Calculated properties

formula	system	method	remark	net Mo growth per cycle at 300 °C [atoms/nm²]
thermal ALD of Mo on Mo(110) from MoO2Cl2, then AlH3(N(CH3)3)	doses: 10 Pa for 2 s then 100 Pa for 10 s, with 5 s purges	a mean-field microkinetic model on r²SCAN+rVV10//rev-vdW-DF2 (worse than guessing on published processes)	this model missed its lab check; saturation is unsure, as dense layers rebuild the surface; the cycles deposit an excess of the co-reactant's metal, with solid Al2O3 favoured; the co-reactant alone keeps depositing its own metal; the outcome rests on a by-product's vapour pressure, which is very unsure	0.016